1. monoclinic V2O(PO4) (No. 15): PBE0 formation energy -2.65 eV per atom
2. cubic Mn22PdB6 (No. 225): r2SCAN formation energy -0.17 eV per atom
3. Cu3WO5 (Pmma): r2SCAN+U formation energy -1.27 eV per atom
4. tetragonal MgTi3Mn2Pd2 (No. 123): r2SCAN+rVV10 formation energy -0.42 eV per atom